Calculated properties

formula, system, functional, remark, result
Si0.5Ge0.5(100)(2×1) with one H per dimer atom, "etch step (*Ge)GeF3 + HF(g) + H2O(g) → *GeH + GeF4(g) + H2O(g) (HF breaking the last Ge-Ge back bond, with H2O as the proton's relay; once the site has reacted with 2 HF), cell area 1.22 nm²", r²SCAN+rVV10, one random arrangement of the alloy, "interatomic Ge-F distance in the activated complex (bond made by the reaction) 1.80 Å; interatomic O-H distance in the activated complex (bond made by the reaction) 0.98 Å; interatomic Ge-H distance in the activated complex (bond made by the reaction) 1.85 Å; fluorine-hydrogen distance in the transition-state geometry, for the bond that breaks 2.13 Å; oxygen-hydrogen distance in the transition-state geometry, for the bond that breaks 1.36 Å; r‡(Ge-Ge), bond cleaved in the reaction 2.84 Å"
H-terminated Ge(100)-(2×1) (one H per dimer atom), "etch step (*Ge)2(*GeH)GeF + HF(g) + HF(g) → (*Ge)2GeF2 + *GeH2 + HF(g) (HF breaking the Ge-Ge dimer bond, with a second HF as the proton's relay), in-plane cell area of 1.28 nm²", r²SCAN+rVV10, -, "Ge-F distance at the transition state (a bond that the reaction forms) 2.12 Å; F-H distance at the transition state (a bond that the reaction forms) 1.40 Å; Ge-H distance at the transition state (a bond that the reaction forms) 2.11 Å; F-H distance at the transition state (a bond that the reaction breaks, shorter of two) 0.99 Å; F-H distance at the transition state (a bond that the reaction breaks, longer of two) 0.99 Å; scissile Ge–Ge bond length in the transition-state geometry 3.33 Å"